Calculated properties

According to r²SCAN+rVV10, LuCuZn2Te3Se (R3m) has a bulk modulus B<sub>0</sub> of 59 GPa.